TiV3C2Ge2 [#156] by optB88-vdW → density of states within about 0.4 eV of the Fermi level 0.610 states/eV per atom
NbVC [P3m1], neutral C vacancy (next to 6 V), 36-atom cell, from the pure elements by SevenNet-l3i5 (machine-learned potential) → formation energy 2.27 eV
FeCoPt [P-6m2], (11-20) surface, 6.1 Å film by AM05 → net magnetic moment 1.72 μB/atom
Au3In [Pm-3m], neutral C interstitial, 32-atom cell, Au-rich by hybrid DFT (HSE06) (remark: doubtful: it includes the strain energy of another functional's geometry) → formation energy 4.44 eV
zinc gallium selenide [#111], As_{Se}, 1 in every 16 substituted by DFT (r2SCAN) → net spin moment of the cell 1 μB, largest spin moment on one atom 0.406 μB
MgRh4Zn2In [#123] by r²SCAN+D3(BJ)-ATM → density of states within about 0.4 eV of the Fermi level 0.473 states/eV per atom
BiAs7Se12 [#6] by DFT-PBEsol (remark: doubtful: the cell and its end members may not have kept one structure) → energy of mixing from Bi2Se3 and As2Se3 in the Pnma structure 9.901 meV/atom
PtPd3Te8 [#164] by vdW-DF2 → density of states within about 0.4 eV of the Fermi level 0.462 states/eV per atom
HgZn2SeTe2 [P3m1], neutral Hg vacancy (next to 4 Te), 36-atom cell, from the pure elements by PET-OMat-S (machine-learned potential) → formation energy 0.83 eV
ScAgTe2 [#164], (11-20)-oriented surface, t_film = 10.4 Å by hybrid DFT (HSE06) → electron affinity 4.13 eV
Sr3MgIn [#63], (010)-oriented surface, t_film = 11.0 Å by DFT (r2SCAN) → computed band gap 0.00 eV
barium monosilicide [#62] by r²SCAN-L → density of states within about 0.4 eV of the Fermi level 0.404 states/eV per atom
Ba2CuSn3 [#69] by DFT (r2SCAN) → lattice constant a 9.392 Å, lattice constant b 10.28 Å, lattice constant c 16.30 Å
Ag4SnSe5, (001) film, about 8 Å thick, with Ti for the outermost Sn by SOGGA → density of states within about 0.2 eV of the Fermi level 0.419 states/eV per atom
dizirconium silicide [#139], (100)-oriented surface, t_film = 3.9 Å by r²SCAN+rVV10 → density of states within about 0.2 eV of the Fermi level 1.267 states/eV per atom
HfTi2Sb [#63], (001)-oriented surface, t_film = 5.9 Å by hybrid DFT (HSE06) (remark: doubtful: it includes the strain energy of another functional's geometry) → surface energy 1.97 J/m2
MgLaIr2Ge2 [#164] by DFT (r2SCAN) → lattice constant a 4.316 Å, lattice constant c 7.010 Å
MnFe2Pd3Ni3 [R32] by MACE-MPA-0 (machine-learned potential) → transverse speed of sound in a polycrystal 2.563 km/s, elastic Debye temperature 360.6 K
Ti2PtSi2 [#127], neutral V_{Ti}, simulation box of 30 atoms by hybrid DFT (HSE06) → density of states within about 0.4 eV of the Fermi level 0.356 states/eV per atom
PtNb2S4Se2 [#12], atomically thin sheet, number of layers: 2 by rVV10 → cleavage energy 0.47 J/m2
BaSrZnP2 [#36], (100)-oriented surface, t_film = 8.5 Å by DFT-PBEsol → ionization energy 3.23 eV
ZrTiPdIn [#99], neutral Ti_{In}, simulation box of 32 atoms by MVS → density of states within about 0.4 eV of the Fermi level 1.035 states/eV per atom
AgAlSe2O8 [#12], In_{Al}, 1 in every 4 substituted by DFT (r2SCAN) → substitution energy 3.72 eV
Au5Sn [R32], Ir substituting for Au (next to 10 Au and 2 Sn), 1 in 20 by vdW-DF-cx (remark: doubtful: it includes the strain energy of another functional's geometry) → substitution energy 1.11 eV